Computed values

r2SCAN predicts that Co2NiGaSn2 (Cmmm) has an elastic shear modulus of 63 GPa and an elastic modulus (E) of 162 GPa.
r2SCAN+rVV10 predicts that CdTe2 (Pa-3) (temperature: 300) has a highest principal lattice thermal conductivity (LTC) at room temperature from an r2SCAN phonon BTE calculation of 0.79 W/(m K), an average lattice thermal conductivity κ_L at room temperature without isotope scattering (Boltzmann transport equation, r2SCAN) of 0.79 W/(m K), a τ_4ph⁻¹/τ_tot⁻¹ for heat-carrying modes (r2SCAN-BTE, T = 300 K) of 13.4 %, a Λ_50 at room temperature (phonon BTE, r2SCAN) of 16.8 nm, a κ_L along a at room temperature (BTE, r2SCAN) of 0.79 W/(m K) and a BTE-calculated b-direction phonon thermal conductivity κ_ph at room temperature in r2SCAN of 0.79 W/(m K).
HSE06 gives Ca3Zr2O7 (Cmcm) a computed minimum vertical gap between the valence and conduction bands of 5.05 eV.
r2SCAN predicts that Ca2MgIrO6 (P21/c) has a net magnetic moment μ of 0.00 μB/atom.
r2SCAN gives CaLaO2(O2) (Cm) (remark: the magnetic order is undecided) a net magnetic moment μ of 0.17 μB/atom.
Boltzmann equation in the hybrid HSE06 gives Mg3V2O8 (R-3m) a relative coherence contribution to the lattice thermal conductivity at room temperature (BTE, HSE06) of 7.14 %, a lattice thermal conductivity anisotropy ratio κ_max/κ_min at room temperature (BTE, HSE06) of 1.29, a lattice contribution to the thermal conductivity at room temperature, minimized over direction (Boltzmann equation, HSE06 hybrid functional) of 6.52 W/(m K), a mean relative phonon linewidth at room temperature (HSE06) of 1.9 % and an average lattice thermal conductivity at room temperature from the Boltzmann transport equation (HSE06) of 7.14 W/(m K).
HSE06 predicts that B3O3N (R32) has an E_f of -2.12 eV per atom.
r2SCAN+rVV10 predicts that the (0001) surface of LiLa3Y3Al3Se14 (P3) has a surface energy per unit area of 0.75 J m-2.
r2SCAN+rVV10 predicts that (NO2)AlF4 (P21/c) has a mean atomic volume of 10.6 A^3/atom.
r2SCAN predicts that the (10-11) surface of AlRe3O12 (R3m) (remark: may be polar) has a surface energy per unit area of 0.27 J m-2.
r2SCAN+rVV10 gives NaPbAt3 (Imm2) a D_calc of 6.83 g/cm^3 and an energy relative to competing phases of 37 meV/atom.
rev-vdW-DF2 gives BaCa2Bi3 (P4/mmm) a net magnetic moment μ of 0.00 μB/atom.